Computed values

Q: What does r2SCAN+rVV10 give for orthorhombic Ni2Se3 (space group Cmcm)?
A: The E_onset (α = 10 μm⁻¹) is 0.862 eV, the reflectance (589 nm) is 43.52 %, the refractive index at 589 nm is 3.583, the k at 589 nm is 2.091, the refractive index at 193 nm is 1.623 and the k at 193 nm is 1.338.

Task: estimate the r2SCAN+rVV10 result for Nb8Fe (space group Fmmm) (at 8 GPa).
Answer: average volume per atom 16 Å3/atom

Q: What does r²SCAN give for tetragonal NbRu5Al4 (space group P4/mmm)?
A: The average volume per atom is 14 Å3/atom.

Task: estimate the GGA-PBEsol result for monoclinic CuCr2S4 (space group P2/m) (remark: doubtful: differences from other cells or methods may come from unequal k-meshes, smearings or other settings).
Answer: DOS spin polarization near E_F 84.73 %

Task: estimate the HSE06 result for orthorhombic Mn6C2O (space group Cmmm) (remark: doubtful: it includes the strain energy of another functional's geometry).
Answer: formation energy from the elements 0.0 eV atom⁻¹

Q: What does r²SCAN give for tetragonal Cr4Ga (space group I4/m)?
A: The average volume per atom is 12 Å3/atom.

Task: estimate the r²SCAN result for cubic Fe4Mn8In3Ga (space group Pm-3m).
Answer: average volume per atom 15 Å3/atom

Q: What does HSE06+D3 give for monoclinic TiSn2S4Se2 (space group Cm) (on the lattice of ZrSn2S4Se2)?
A: The theoretical direct band gap is 1.525 eV.

Q: What does PET-OMat-S+D3(BJ) (machine-learned potential) give for RbLiSe (space group P4/nmm) (+1.2% uniaxial strain along [100]) (remark: without LO-TO splitting)?
A: The highest phonon wavenumber at q = 0 (without LO–TO splitting) is 356 cm^-1.

Task: estimate the HSE06 result for MnGa2Al6 (space group P-62m).
Answer: formation energy from the elements 0.1 eV atom⁻¹

Q: What does LDA give for Mg2Hg2S3Te (space group Pmmm) (remark: doubtful: it includes the strain energy of another functional's geometry)?
A: The formation energy from the elements is -0.9 eV atom⁻¹.

Task: estimate the HSE06+D3(BJ) result for triclinic C50H48N6Se2 (space group P-1).
Answer: theoretical electronic band gap 1.3 eV

Task: estimate the GGA-PBEsol result for tetragonal PtNi8 (space group I4/mmm).
Answer: average volume per atom 11 Å3/atom

Task: estimate the HSE06 result for Mg2AgGaTe3Se (space group P1).
Answer: average volume per atom 31 Å3/atom

Task: estimate the HSE06+D3(BJ) result for monoclinic LaInCl6 (space group C2/c) (on the lattice of YInCl6).
Answer: theoretical direct band gap 4.983 eV

Q: What does rVV10 give for WPd2Se6 (space group C2/m)?
A: The electronic DOS in a window of about ±0.2 eV centered on the Fermi energy is 0.697 states/eV per atom.